DFT results

formula, system, method, mean net Bader charge of Zr [e], mean net Bader charge of O [e]
tetragonal P42/nmc ZrO₂, "pinned to the (111) surface mesh of the polar phase at +1% biaxial strain, own lowest-energy film orientation", r2SCAN+rVV10, 2.70, -1.35